First-principles data

crystal & space group & system & method & mean nearest-neighbor separation [Å] & z_max − z_min of the slab's atomic positions [Å] & separation of the closest pair of atoms [Å] \\
\hline
ScInN₂ (1 1 0) & P4/mmm, No. 123 & 6.9 Å film & GGA-PBE & 2.246 & 4.676 & 2.185 \\